crystal, system, functional, remark, stable charge with the Fermi level at the VBM of Si0.25Ge0.75 [e], stable charge with the Fermi level at the CBM of Si0.25Ge0.75 [e]
near-interface Ge dangling bond with two Si and one Ge back-bonds at SiO2 on strain-relaxed Si0.25Ge0.75(001), "in the Si0.25Ge0.75, 1.4 Å away from interface 1", HISS, one site in one model; shallow levels aren't counted, 1, -1